First-principles data

| Formula | Space group | Method | Result |
|---|---|---|---|
| Cu5HfZn7 | #44 | DFT (r2SCAN) | imaginary dielectric function ε_2 (interband only) at 3 eV 11; imaginary dielectric function ε_2 (interband only) at 5 eV 7.1 |
| HfN2Ta | #57 | DFT (r2SCAN) | imaginary dielectric function ε_2 (interband only) at 0.5 eV 30; imaginary dielectric function ε_2 (interband only) at 0.75 eV 24; imaginary dielectric function ε_2 (interband only) at 1 eV 13; imaginary dielectric function ε_2 (interband only) at 1.25 eV 8.7; imaginary dielectric function ε_2 (interband only) at 1.5 eV 7.1; imaginary dielectric function ε_2 (interband only) at 2 eV 7.5 |
| Y2Pt3ZnGe4 | P-4m2 | DFT (r2SCAN) | imaginary dielectric function ε_2 (interband only) at 3 eV 13; imaginary dielectric function ε_2 (interband only) at 5 eV 8.4 |
| Ca8Pd2Rh3 | #65 | DFT (r2SCAN) | imaginary dielectric function ε_2 (interband only) at 3 eV 6.5; imaginary dielectric function ε_2 (interband only) at 5 eV 4.3 |
| Y6PdP2Se3 | C2/m | DFT (r2SCAN) | imaginary dielectric function ε_2 (interband only) at 3 eV 5.9; imaginary dielectric function ε_2 (interband only) at 5 eV 7.6 |
| Zr2AuAl | P4/mmm | DFT (r2SCAN) | imaginary dielectric function ε_2 (interband only) at 3 eV 14; imaginary dielectric function ε_2 (interband only) at 5 eV 8.8 |
| AuInLaMg2 | #107 | DFT (r2SCAN) | imaginary dielectric function ε_2 (interband only) at 0.5 eV 70; imaginary dielectric function ε_2 (interband only) at 0.75 eV 44; imaginary dielectric function ε_2 (interband only) at 1 eV 26; imaginary dielectric function ε_2 (interband only) at 1.25 eV 24; imaginary dielectric function ε_2 (interband only) at 1.5 eV 20; imaginary dielectric function ε_2 (interband only) at 2 eV 15 |
| triiron aluminide | #223 | DFT (r2SCAN) | imaginary dielectric function ε_2 (interband only) at 3 eV 11; imaginary dielectric function ε_2 (interband only) at 5 eV 6.1 |